We ran PBEsol on a two-dimensional crystal of SnSSe (remark: doubtful) and found that its CBM depth below vacuum is 5.45 eV.

When a two-dimensional crystal of WSe<sub>2</sub> (tungsten diselenide) (in-plane ε<sub>xx</sub> = ε<sub>yy</sub> = -0.5%) is calculated with PBEsol, the CBM depth below vacuum is 3.48 eV.

We ran r2SCAN+D3(BJ) on a sheet of Sb2SeTe2 (remark: doubtful) and found that its CBM depth below vacuum is 4.05 eV.

We ran PW91 on a two-dimensional crystal of MoSSe (remark: doubtful) and found that its CBM depth below vacuum is 4.53 eV.

We ran PBEsol on a sheet of HfSe2 and found that its CBM depth below vacuum is 5.03 eV.

When a two-dimensional crystal of MoTe<sub>2</sub> (molybdenum ditelluride) (in-plane uniaxial ε = +1.5%, ⊥ shortest lattice translation) is calculated with PBEsol, the CBM depth below vacuum is 3.74 eV.

When a two-dimensional crystal of InS (indium monosulfide) (in-plane ε<sub>xx</sub> = ε<sub>yy</sub> = +2.4%) is calculated with PBEsol, the CBM depth below vacuum is 4.74 eV.

When a two-dimensional crystal of SnPt<sub>2</sub>S<sub>2</sub>Te<sub>3</sub>Se is calculated with r2SCAN+rVV10 (remark: doubtful), the CBM depth below vacuum is 4.22 eV.